Simulation summary

| Crystal | Symmetry | Method | Result |
|---|---|---|---|
| cubic Ga12 Pd1 Sc4 | Im-3m, no. 229 | r2SCAN | elastic constant (C11) 167 GPa; elastic constant (C12) 57.5 GPa; elastic constant (C44) 52.4 GPa |
| Ca2RhPtZn | Imm2 | r2SCAN | elastic constant (C44) 23.8 GPa; elastic constant (C55) 49.0 GPa; elastic constant (C66) 33.1 GPa |